Computed values

r2SCAN+U predicts that FeIn(BO3)2 in #148 has a mean atomic volume of 10 Å^3/atom. GGA-PBE gives the (101) face of La2Ru2Ag in #139 a γ_surf of 0.1 J m-2. GGA-PBE gives L12 LaSn3 a magnetic moment of 0.0 Bohr magnetons per atom. r²SCAN gives AcAuTl in #216 an enthalpy of formation of -0.6 eV per atom. GGA-PBE gives Th8S7 in #225 a magnetic moment of 0.0 Bohr magnetons per atom. r²SCAN predicts that SrBe2Si2O7 in Pmn21 has a bulk modulus of 81 GPa. RPBE gives the (11-21) surface of h-ZrRuP in P-62m (remark: on the ZrP side of (11−21), nearest to Ru) a RPBE activation energy for N2 dissociation from the gas phase of 0.43 eV, a dissociation barrier of adsorbed N2 (RPBE) of 0.74 eV and a RPBE energy of the N2 dissociation transition state relative to the gas-phase molecule and clean surface of 0.43 eV. HSE06 (33% exact exchange in cubic BN) defect energies in mass action gives B-doped diamond (C) grown at 1700 °C with a dopant concentration of 10^19 cm⁻³ (remark: an upper limit) a log10 of the compensating charge density in e/cm³ of 12. PBEsol gives Si: silicon with 4 O added and 1 Si removed, structure c05ad8 an E − E_start of -1.11 eV. r²SCAN predicts that CaLaSi in #194 has a ρ_calc of 4.25 g cm⁻³, an energy relative to competing phases of 136 meV/atom, an atomization energy per atom of 4.05 eV per atom and a density of states at the Fermi energy of 0.64 per eV per atom. PBE perturbation theory for the electronic part and Born charges, with r2SCAN-D4 force constants predicts that CAN-structured SiO2 incorporating 12 μ-CH2 groups has an ε(0) of 3.63. r2SCAN+D4 predicts that YBiO2Cl2 in Imma has a ρ_calc of 6.25 g cm⁻³ and an energy relative to competing phases of 17 meV/atom. r²SCAN predicts that Ir2Pt3Ga in #12 has a ρ_calc of 19.47 g cm⁻³, an atomization energy per atom of 5.79 eV per atom and a density of states at the Fermi energy of 0.822 per eV per atom. GGA-PBE predicts that the (101) surface of Zr2Ir in I4/mcm has an electron work function of 3.7 eV. HSE06, with the vacuum from r2SCAN+rVV10 predicts that the (001) face of Pb3Cu2Si2S8 in #5 (against: CdTe) has a HSE06-calculated ionization energy (IE) of 5.13 eV and an electron affinity (EA) from the HSE06 hybrid functional of 3.06 eV. r2SCAN+rVV10 predicts that La7Te8 in #225 has a ρ_calc of 6.19 g cm⁻³, an energy relative to competing phases of 8 meV/atom, an atomization energy per atom of 5.16 eV per atom and a density of states at the Fermi energy of 0.53 per eV per atom. r2SCAN predicts that 10^20.3 cm⁻³ Ta-doped WS2 from growth at 1100 °C and anion share 0.87 (remark: an upper limit) has a log10 of the compensating charge density in e/cm³ of 12. RPBE gives Pd(111)-supported Pt3Au with an intermediate rhodium layer a minimum energy change for swapping with a second-layer atom of 0.17 eV and a dissolution potential U_diss of 1.35 V. HSE06+D3 gives monoclinic Cu2GeS3 a mean atomic volume of 18 Å^3/atom. r2SCAN+rVV10 predicts that HfBeBi in P4/nmm has a calculated E_gap of 0.0 eV. r²SCAN predicts that the (0001) face of La3CuGeS7 in #173 (remark: may be polar) has a γ_surf of 0.8 J m-2. r²SCAN predicts that rhombohedral Al4C3 in R-3m has a ρ_calc of 2.98 g cm⁻³, an energy relative to competing phases of -220 meV/atom and an atomization energy per atom of 5.54 eV per atom. In the lab, it shows a density of 2.95 g/cm³ (hexagonal, 298 K). GGA-PBEsol predicts that Pb2BiF7 in Cm has a magnetic moment of 0.0 Bohr magnetons per atom. r²SCAN gives Cs4Mo3O10(OH)2 in #43 a ρ_calc of 3.74 g cm⁻³, an energy relative to competing phases of 35 meV/atom and an atomization energy per atom of 4.84 eV per atom.